MgScInS4 in Imma, orthorhombic, F-for-S substitution by a hydrogen-like model (on r2SCAN+rVV10's band mass) (remark: a hydrogen-like estimate) -> EC − ED for F (HSE06) 0.04 eV, HSE06-calculated depth ΔE of the deepest defect level from the closer of Ec and Ev 0.04 eV
rock-salt SrO in Fm-3m, F on O's site by a hydrogen-like model (on r2SCAN's band mass) (remark: a hydrogen-like estimate) -> EC − ED for F (HSE06) 0.02 eV, HSE06-calculated depth ΔE of the deepest defect level from the closer of Ec and Ev 0.02 eV
Mg2GeO4 in Imma, orthorhombic, F-for-O substitution by the study of a defect in HSE06 (with r2SCAN+rVV10's lattice and size correction) -> EC − ED for F (HSE06) 1.13 eV, HSE06 defect acceptor level above the VBM 3.92 eV, HSE06-calculated depth ΔE of the deepest defect level from the closer of Ec and Ev 1.13 eV
Cd4Nb2O9 in P-3c1, F on O's site by the study of a defect in HSE06 (with r2SCAN's lattice and size correction) -> EC − ED for F (HSE06) 0.34 eV, HSE06-calculated depth ΔE of the deepest defect level from the closer of Ec and Ev 0.34 eV
Mg15Zn4O19 in R-3, rhombohedral, F-for-O substitution by a hydrogen-like model (on r2SCAN's band mass) (remark: a hydrogen-like estimate) -> EC − ED for F (HSE06) 0.03 eV, HSE06-calculated depth ΔE of the deepest defect level from the closer of Ec and Ev 0.03 eV
ScAlO3 in R-3, rhombohedral, F-for-O substitution by the study of a defect in HSE06 (with r2SCAN's lattice and size correction) -> EC − ED for F (HSE06) 0.65 eV, HSE06-calculated depth ΔE of the deepest defect level from the closer of Ec and Ev 0.65 eV